{"formula": "Si(100)-(2×1), with one OH and one H on each dimer, and every OH on the same side of the row", "case": "Cl atom (bonded to Al; one of 3 alike) of intact adsorbed AlCl3, coverage 0.85 per nm²", "xc": "r²SCAN+rVV10", "Cl-Al bond distance [Å]": 2.12, "vertical position with respect to the top non-H surface atom prior to adsorption [Å]": 0.7}
{"formula": "a-SiO2 (4.1 OH/nm²)", "case": "reaction O-[C3H9Si]* + MoF6 → O-MoF5* + [C3H9Si]F at a full inhibitor layer of (dimethylamino)trimethylsilane (bound by SiMe3(NMe2) + H* → SiC3H9* + C2H7N; 2.8 per nm²), less one molecule per cell,, 1.45 nm² of surface per supercell", "xc": "r²SCAN+rVV10", "remark": "not checked against measurements; one patch of a glass that a learned potential made; the slab has a lower form", "final-state energy with products adsorbed, relative to reactants at infinite separation [eV]": -0.54}
{"formula": "InGaZnO4", "sg": "P2/m", "case": "Hf on In's site next to a vacancy of Zn, Ga and Zn ordered in rows, charge 0, spin 1/2, on the In site with 6 O at a mean 2.19 Å, about C1 symmetry, nucleus: Hf with 7 O at 2.00 to 2.44 Å, part of the defect, 4.31 Å from the atom with the most spin", "xc": "DD-PBE0 on HSE06 geometries", "remark": "this charge is never the stable one; the isotropic part lacks core polarization", "A_iso(¹⁷⁷Hf) [MHz]": -0.29, "b(¹⁷⁷Hf) in A∥ = a + 2b [MHz]": 0.08}
{"formula": "solute Co atom at the [1-10] symmetric tilt CSL boundary Σ27(115) in fcc Cu", "case": "Cu substitutional site, 1.4 Å off the boundary plane, 1 solute/1.00 nm²", "xc": "r2SCAN", "remark": "this method missed its lab check", "solute binding energy relative to a substitutional site in bulk Cu, negative if bound [eV]": 0.07}